Calculated properties

rev-vdW-DF2 run on the reaction HI* → H* + I* on Mo(110) precovered with 10.7 O per nm², 1.12 nm² cell (remark: this method missed its lab check on clean surfaces' barriers; the layer has a lower arrangement that the search missed; the saddle is mainly another motion than the bond's breaking; the clean surface's value is doubtful) finished: energy of the transition state less that on the clean surface, both relative to the gas = 0.35 eV
PBEsol run on ZrO₂:La,Al (P21/c monoclinic), La on 6.25% and Al on 6.25% of cation sites, compensating vacancies on 3.12% of O sites, 0 GPa, Zr₂₈La₂Al₂O₆₂ quasirandom supercell, single configuration (remark: not checked against measurements) finished: mean optical permittivity = 5.15